* tetragonal Zr8Pd3Au in P4/mmm: r2SCAN wavelength (dip in reflectance) 480 nm, reflectance (dip in reflectance) 58 %
* tetragonal La2MgAg in P4/mmm: r2SCAN wavelength (dip in reflectance) 560 nm, reflectance (dip in reflectance) 52 %
* TbPdSb2 in P4/nmm: r2SCAN wavelength (dip in reflectance) 520 nm, reflectance (dip in reflectance) 39 %
* monoclinic SrPt2Sn2 in C2/m: r2SCAN wavelength (dip in reflectance) 440 nm, reflectance (dip in reflectance) 37 %
* rhombohedral Sc4Ni2CuZn in R-3m: r2SCAN wavelength (dip in reflectance) 610 nm, reflectance (dip in reflectance) 32 %
* FeAl2 in Fd-3m: r2SCAN wavelength (dip in reflectance) 470 nm, reflectance (dip in reflectance) 44 %
* GaAlGe in F-43m: r2SCAN wavelength (dip in reflectance) 700 nm, reflectance (dip in reflectance) 85 %
* rhombohedral Sr2FeRhO6 in R-3: r²SCAN+U wavelength (dip in reflectance) 500 nm, reflectance (dip in reflectance) 16 %